Simulation summary

an antipolar Pbca Hf₀.₅Zr₀.₅O₂ (011) slab in vacuum (12 cation layers) (Miller indices referred to a 10.0 × 5.2 × 5.1 Å cell, alternating Hf and Zr planes, clean surface) was studied in r2SCAN+rVV10 (remark: not checked against measurements), where its average bond length in cation layer 7 from the surface with the higher vacuum level equals 2.142 angstrom, its average bond length in cation layer 8 from the surface with the higher vacuum level equals 2.142 angstrom, its average bond length in cation layer 9 from the surface with the higher vacuum level equals 2.143 angstrom, its average bond length in cation layer 10 from the surface with the higher vacuum level equals 2.145 angstrom, its average bond length in cation layer 11 from the surface with the higher vacuum level equals 2.137 angstrom and its average bond length in cation layer 12 from the surface with the higher vacuum level equals 2.041 angstrom.